Simulation summary

Q: What does r²SCAN give for MgHf₅Ir₆ (space group C2/m)?
A: The near-Fermi-level density of states (DOS, window half-width ≈ 0.4 eV) is 0.522 states/eV per atom.

Q: What does r²SCAN give for BaSrScBiO₆ (space group R3)?
A: The V/N is 14.3 Å3/atom.

Task: estimate the TM result for PdNi3Se6 (space group R3).
Answer: near-Fermi-level density of states (DOS, window half-width ≈ 0.4 eV) 0.579 states/eV per atom

Q: What does HSE06 give for the (101̄0) surface plane of Y₃NiAl₃Ge₂ (space group P6̄2m) (11.9 Å thick layer) (remark: doubtful: it includes the strain energy of another functional's geometry)?
A: The surface energy per unit area is 1.13 J/m2.

Task: estimate the r2SCAN+SOC result for a neutral vacant nitrogen site (Va_N) (site 5 of 5) in Ga₆N₅Sb (space group Pm) (simulation box of 24 atoms).
Answer: near-Fermi-level density of states (DOS, window half-width ≈ 0.4 eV) 0.084 states/eV per atom

Task: estimate the HSE06 result for the (110) surface plane of NaAlSe₂ (space group I4̄2d) (4.7 Å thick layer).
Answer: EA 2.54 eV

Task: estimate the HSE12s result for a two-dimensional crystal of LiO₂Cl (space group P4₂/ncm) (1L).
Answer: calculated lowest direct bandgap 5.733 eV

Q: What does optB88-vdW give for the (101) surface of Zr3Pd2Al (space group P4/mmm) (11.7 Å film)?
A: The calculated E_g is 0.00 eV.

Task: estimate the r²SCAN result for TiZnBi (space group I4/mmm).
Answer: calculated E_g 0.00 eV

Q: What does BEEF-vdW give for the (101) surface plane of Ba₅CaMg₄ (space group P4/mmm) (12.6 Å thick layer)?
A: The workfunction is 2.82 eV.

Task: estimate the r²SCAN result for Fe₄PdNi₇ (space group Cmmm).
Answer: net spin moment 1.42 Bohr magnetons per atom

Q: What does AM05 give for a neutral tellurium-on-mercury antisite defect (Te_Hg) (site 1 of 2) in CuHg₂GaTe₄ (space group I4̄) (32-atom cell, μ_i = μ_i(pure element)) (remark: doubtful: it includes the strain energy of another functional's geometry)?
A: The ΔE_f is 1.60 eV.

Task: estimate the HSE06 result for a neutral tellurium-on-sulfur antisite defect (Te_S) (site 3 of 3) in a sheet of Hf₂S₃Te (36-atom cell, μ_i = μ_i(pure element)) (remark: doubtful: it includes the strain energy of another functional's geometry).
Answer: ΔE_f 1.20 eV

Task: estimate the PBEsol result for a cadmium atom occupying a mercury lattice site (Cd_Hg) (site 2 of 3) in Hg₃Zn₂Se₅ (space group Cm) (substituted fraction x = 1/9).
Answer: substitution energy E_sub -0.71 eV

Task: estimate the mBEEF result for a tin atom occupying an indium lattice site (Sn_In) (site 2 of 2) in Sc₁₂ZrIn₃ (space group P4/mmm) (substituted fraction x = 1/6).
Answer: near-Fermi-level density of states (DOS, window half-width ≈ 0.4 eV) 1.336 states/eV per atom

Q: What does LDA give for the (112̄0) surface plane of KPtF₆ (space group R3̄) (7.4 Å thick layer) (remark: doubtful: it includes the strain energy of another functional's geometry)?
A: The surface energy per unit area is 0.29 J/m2.

Task: estimate the r²SCAN result for a neutral vacant oxygen site (Va_O) in KBa₄Bi₃O (space group I4/mcm) (simulation box of 36 atoms).
Answer: mean radial displacement of the defect's first coordination shell (positive outward) 0.307 Å and maximum host-atom displacement Δr_max 0.325 Å

Q: What does r2SCAN-L give for Ca₃Mg₇Ag₄ (space group C2/m)?
A: The near-Fermi-level density of states (DOS, window half-width ≈ 0.4 eV) is 0.532 states/eV per atom.

Task: estimate the r²SCAN result for NiAu₄Cu₂ (space group I4/mmm).
Answer: near-Fermi-level density of states (DOS, window half-width ≈ 0.4 eV) 0.440 states/eV per atom

Task: estimate the HSE06 result for TiZnIn₂ (space group P4/mmm).
Answer: bulk elastic modulus 93 GPa

Q: What does HSE06 give for Ru substituting for Fe in FeAl2 (space group P4/mmm) (1 in 8) (remark: doubtful)?
A: The substitution energy E_sub is -1.75 eV.

Q: What does PBEsol give for Sr4SeTe3 (space group Cmmm)?
A: The calculated E_g is 1.56 eV.

Q: What does HSE06 give for the (100) surface plane of Nb₆NiCu (space group I4/mmm) (4.6 Å thick layer)?
A: The calculated E_g is 0.00 eV.

Q: What does HSE06 give for the (010) surface of PtNi5Al6 (space group Cmmm) (12.3 Å film)?
A: The workfunction is 4.88 eV.

Task: estimate the vdW-DF2 result for KSnFBr₂ (space group P2₁/m).
Answer: hole eff. mass (directional harmonic avg.) 1.048 m_e

Task: estimate the HSE06 result for Sc2Se3 (space group P21/m).
Answer: enthalpy of formation -1.93 eV per atom

Task: estimate the PBEsol result for a (001) film of Hf2Sn (about 14 Å thick, with Zr for the outermost Hf).
Answer: calculated E_g 0.00 eV

Q: What does PBEsol give for a magnesium atom occupying a scandium lattice site (Mg_Sc) (site 2 of 3) in Sc₅PtAu₄ (space group P4/mmm) (substituted fraction x = 1/20)?
A: The near-Fermi-level density of states (DOS, window half-width ≈ 0.4 eV) is 0.762 states/eV per atom.

Q: What does HSE06 give for Ca5Al4 (space group C2/m)?
A: The near-Fermi-level density of states (DOS, window half-width ≈ 0.4 eV) is 0.552 states/eV per atom.

Task: estimate the r2SCAN+SOC result for the (010) surface plane of Y₈ZnAl₂ (space group C2/m) (7.6 Å thick layer) (remark: doubtful: it includes the strain energy of another functional's geometry).
Answer: surface energy per unit area 1.10 J/m2

Task: estimate the r²SCAN result for a neutral indium interstitial (Inᵢ) in InGa₅Al₂N₈ (space group C222) (32-atom cell, μ_i = μ_i(pure element)).
Answer: ΔE_f 9.81 eV

Q: What does r²SCAN give for La₃ScO₆ (space group R3)?
A: The electron band mass is 0.92 m_e.